Calculated properties

[revPBE] RePdAgIn (No. 216) (remark: without LO-TO splitting): maximum zone-center phonon frequency (no LO-TO splitting) = 158 cm^-1